Calculated properties

Q: What does SCAN give for CsGeBrCl$_{2}$ (space group Cm) (remark: doubtful: it includes the strain energy of another functional's geometry)?
A: The energy of mixing from CsGeCl3 and CsGeBr3 in the R3m structure is 2.241 meV/atom.